{"compound": "ZnBeAlSi2N5", "space_group": "P1", "method": "r2SCAN", "volumetric mass density [g/cm³]": 3.96, "atomization energy per atom [eV/atom]": 5.45}